Calculated properties

SrMgTe2 (R-3m); r2SCAN0; theoretical bandgap energy: 3.4 eV
Au₂AgZn (Cmmm); HSE03+SOC; theoretical bandgap energy: 0.0 eV
β-lithium aluminide (Fd3̄m), biaxial ε_∥ = +2.25%, (110) plane; BLYP; volume: 17 A^3/atom
Pd₃HgO₆ (Cmmm); PET-OMat-S (machine-learned potential); volume: 12 A^3/atom
In₅As₂Sb₃ (R3m), biaxial ε_∥ = -0.75%, (112̄0) plane; PBEsol; softest optical mode frequency at q = 0 (negative if unstable): 24.78 1/cm
Ta₄Nb₂Mo₃W₃ (I4/mmm); PBEsol; D(E) averaged from about 0.4 eV below to about 0.4 eV above E_F: 0.717 states/eV per atom; Hill-averaged shear modulus G_H: 84.57 GPa; polycrystalline Young's modulus (Hill): 228.1 GPa; highest Γ-point phonon frequency of the simulation cell: 250.0 1/cm; mixing energy relative to Ta₂NbMo₃ and Ta₂NbW₃ in the P4/mmm structure: 1.398 meV/atom; Poisson's ratio from the Hill-averaged bulk and shear moduli: 0.348
InSn (P4/mmm); HSE06 (remark: without LO-TO splitting); highest-frequency Γ mode without LO–TO splitting: 80 1/cm
chalcopyrite BeSnAs₂; HISS; theoretical lowest direct bandgap: 1.783 eV
Mg₂Cd₂STe₃ (Cm); PET-OMAD-S (machine-learned potential); B_0: 41 GPa
TiGeO₄ (I4̄m2); HISS; softest optical mode frequency at q = 0 (negative if unstable): 205.8 1/cm
BaAgBr₃ (C2/m); PBEsol; average electronic part of the relative permittivity: 3.935; static refractive index n(0) averaged over directions: 1.984
YClBr₂ (C2/m), biaxial ε_∥ = +1.5%, (001) plane; LDA; E(ε) − E(0): 1.548 meV/atom; average in-plane stress (tensile positive): 0.518 GPa
LuYTa₂O₈ (P2); r²SCAN; mean distance d_avg of the 8 nearest atoms from the Lu site: 2.344 angstrom
Ba2IrNiO6 (Fm-3m), +3% biaxial strain in the (001) plane; HSE06; volume: 13 A^3/atom
CaCu₄P₂ (R3̄m), under biaxial strain of +1% in the (0001) plane, other dimensions fixed; r²SCAN; softest optical mode frequency at q = 0 (negative if unstable): 63.05 1/cm
LaBiTiAlO6 (R3); PBEsol; softest optical mode frequency at q = 0 (negative if unstable): 84.66 1/cm
Mg₂InAl₃O₈ (R3̄m); B3PW91; theoretical bandgap energy: 5.6 eV
Sc₂Au₃Ag (P4mm); SCAN+rVV10; D(E) averaged from about 0.4 eV below to about 0.4 eV above E_F: 0.314 states/eV per atom
In₄As₃Sb (Pmm2); PBEsol; volume: 30 A^3/atom
Zr₂S₄Br₃Cl (P1); MS0 (remark: doubtful: it includes the strain energy of another functional's geometry); E_form: -1.4 eV per atom
Zr₂AgGa (P4/mmm); PBEsol (remark: doubtful); unscreened plasma frequency along c: 3.542 eV; bulk resistivity × MFP, c direction: 21.30 10⁻¹⁶ Ω m²
Cs4Na2Li2TeSe3 (Fmm2), at 1.5 GPa; HSE06; theoretical bandgap energy: 3.3 eV
CuAgCoBr₄ (I4̄), [110] axis strained uniaxially by +1.5%; PBEsol+DMFT; theoretical bandgap energy: 2.1 eV
A15 V₃Sn, [110] axis strained uniaxially by -0.5%; PET-MAD-S 1.6 (machine-learned potential) (remark: without LO-TO splitting); highest-frequency Γ mode without LO–TO splitting: 264 1/cm
LaAsO3 (R3m); PBEsol; C33: 33.84 GPa; C44: 12.46 GPa; Poisson's ratio from the Hill-averaged bulk and shear moduli: 0.389; longitudinal sound speed in the polycrystalline material: 3.963 km/s; transverse elastic wave velocity in the polycrystal: 1.691 km/s; Debye characteristic temperature from elastic data: 209.8 K
YScSeS (Cm); AM05 (remark: doubtful: it includes the strain energy of another functional's geometry); mixing energy relative to Sc₂SeS and Y₂SeS in the R3m structure: 18.83 meV/atom
KLaSTe (R3m); r²SCAN; theoretical bandgap energy: 2.1 eV
NiZnSi (Imma), lattice fixed to that of NiZnGa; SOGGA; theoretical bandgap energy: 0.0 eV
In₃GaP₃As (Amm2), biaxial ε_∥ = +1%, (001) plane; SevenNet-0 (machine-learned potential); volume: 26 A^3/atom
tin monoselenide (P3m1), lattice fixed to that of SnS; r2SCAN+rVV10; D(E) averaged from about 0.2 eV below to about 0.2 eV above E_F: 0.099 states/eV per atom
cadmium cyanamide (R3̄m), under uniaxial strain of +1.5% in the [112̄0] direction, other dimensions fixed; HSE06; theoretical lowest direct bandgap: 3.628 eV
Ta₂WZrSe₈ (P3m1); rVV10 (remark: without LO-TO splitting); highest-frequency Γ mode without LO–TO splitting: 272 1/cm